formula  symmetry  method  result
Ti₂FeCo  P4/mmm, no. 123  DFT-r2SCAN  unscreened plasma energy of free electrons 4.84 eV; least unscreened plasma energy over polarisations 4.76 eV; lowest plasmon 15.79 eV; sunlight absorbed by an opaque piece 46 %; daylight through a 10 nm film 19 %; width of hyperbolic range 0.00 eV
La₂Pa₂O₇  Fd-3m, no. 227  r2SCAN + spin-orbit coupling  valence spin splitting 0.00 meV; valence spin splitting coefficient α 0.00 eV Å; conduction spin splitting 0.00 meV; conduction spin splitting coefficient α 0.00 eV Å
CsSr(CO3)2  C2/c  DFT-r2SCAN  states at the Fermi level 0.45 per eV per atom
SnBiAsS  Pmm2, no. 25  r2SCAN+rVV10  states at Fermi level with spin-orbit coupling 0.09 per eV per atom
Ca5Sn2As6  Pbam  r2SCAN+rVV10  electrons per atom (filled shells, Sn 5s) 1.3; band centre from the valence band top (filled shells, Sn 5s) -8.33 eV; electrons per atom (filled shells, Sn 5p) 2.4; electrons per atom (filled shells, As 4s) 1.7; band centre from the valence band top (filled shells, As 4s) -10.29 eV; electrons per atom (filled shells, As 4p) 4.4
ScZrPTe  R3m, no. 160  DFT-r2SCAN  states at the Fermi level 0.18 per eV per atom
VW₃(PO₄)₆  P1, no. 1  DFT-HSE06  sizes of the largest moments within atomic spheres (V) 1.55 μB; sizes of the largest moments within atomic spheres (W) 0.44 μB
Nb₇Au  P4/mmm, no. 123  DFT-r2SCAN  states at the Fermi level 0.84 per eV per atom
ZrTiGa  P4/nmm  DFT-r2SCAN  electrons per atom (filled shells, Zr 4d) 3.0; band centre from the Fermi level (filled shells, Zr 4d) -1.33 eV; electrons per atom (filled shells, Ti 3d) 2.9; band centre from the Fermi level (filled shells, Ti 3d) -1.20 eV; electrons per atom (filled shells, Ga 4s) 1.2; band centre from the Fermi level (filled shells, Ga 4s) -6.46 eV
Ca₂YbCu₂O₄Cl₂  I4/mmm, no. 139  r2SCAN+U  states at the Fermi level per eV per atom of its element (Ca 3d) 0.013; states at the Fermi level per eV per atom of its element (Yb 5d) 0.005; states at the Fermi level per eV per atom of its element (Yb 4f) 4.86; states at the Fermi level per eV per atom of its element (Cu 3d) 0.22; states at the Fermi level per eV per atom of its element (O 2p) 0.10; states at the Fermi level per eV per atom of its element (Cl 3p) 0.003
CeH₂CP₂O₆  C2/m, no. 12  r2SCAN+U  bulk modulus 47 GPa
YVO₄ (yttrium orthovanadate)  I4₁/amd, no. 141  r2SCAN + spin-orbit coupling  valence spin splitting 0.00 meV; valence spin splitting coefficient α 0.00 eV Å; conduction spin splitting 0.00 meV; conduction spin splitting coefficient α 0.00 eV Å
AlIrF6  R-3  DFT-r2SCAN  mean electron effective mass 4.40 electron masses
NbFeRhPt  Pmmm, no. 47  DFT-r2SCAN  interband ε2 (3 eV) 28; interband ε2 (5 eV) 8.5
SrIr₂Al₉  P6/mmm, no. 191  DFT-r2SCAN  shear modulus 57.6 GPa; Young's modulus 143 GPa; Poisson ratio 0.24; density 5.18 g/cm³; hydrostatic bulk modulus 92.7 GPa; universal anisotropy index 0.14
Hf₂ZrMn₉  R-3m, no. 166  DFT-r2SCAN  elastic constant (C11) 183 GPa; elastic constant (C12) 17.1 GPa; elastic constant (C13) 34.0 GPa; elastic constant (C33) 188 GPa; elastic constant (C44) 67.9 GPa; elastic constant (C14) 3.2 GPa